Calculated properties

Sc2AsSb in R-3m, rhombohedral by DFT (r2SCAN) → heat of formation -1.35 eV/atom
Sc4Ru2LiCu in P4/nmm, tetragonal, superlattice with a 2 + 2 repeat by hybrid DFT (HSE06) → heat of formation -0.48 eV/atom
Ni2Pd2Au in Pmmm, orthorhombic, superlattice with a 1 + 1 repeat by hybrid DFT (HSE06) (remark: doubtful: it includes the strain energy of another functional's geometry) → heat of formation -0.16 eV/atom
MgCdTeSe in P4/mmm, 1 + 1 superlattice by hybrid DFT (HSE06) (remark: doubtful: it includes the strain energy of another functional's geometry) → heat of formation -0.77 eV/atom
Ir3NiAu in P2/m, 1 + 1 superlattice by DFT-PBEsol → heat of formation 0.18 eV/atom
FeCoRuGe in R-3m, 2 + 2 superlattice by PET-OMat-S (machine-learned potential) → heat of formation -0.14 eV/atom
Sc4AuAg2Cd in R-3m, rhombohedral by r2SCAN+D3(BJ) → heat of formation -0.47 eV/atom
AuInGeSe2S2 in P-4, tetragonal, superlattice with a 2 + 2 repeat by MS0 (remark: doubtful: it includes the strain energy of another functional's geometry) → heat of formation -0.28 eV/atom
GdInAl2 in P4/mmm, tetragonal by hybrid DFT (HSE06) → heat of formation -0.41 eV/atom
BaSrMg2P2H2 in P3m1, 2 + 2 superlattice by DFT (r2SCAN) → heat of formation -0.95 eV/atom
CaCdGa3 in I-4m2, tetragonal by DFT-PBEsol → heat of formation -0.36 eV/atom
Na2SrSeS in P3m1, trigonal, superlattice with a 1 + 1 repeat by RPA@r2SCAN → heat of formation -1.76 eV/atom
LiIn2AsS2 in I-4m2, tetragonal by N12 → heat of formation -0.59 eV/atom
Ni2Cu in P-3m1, trigonal by DFT-PBEsol → heat of formation 0.02 eV/atom
CaCu2Sn2 in C2/m, monoclinic by DFT (r2SCAN) → heat of formation -0.34 eV/atom
YAsTe in Pnma by hybrid DFT (HSE06) (remark: doubtful: it includes the strain energy of another functional's geometry) → heat of formation -1.35 eV/atom